Computed values

Within DFT-r2SCAN, UAl [Pmma, orthorhombic] is found to have a K_0 of 107 GPa.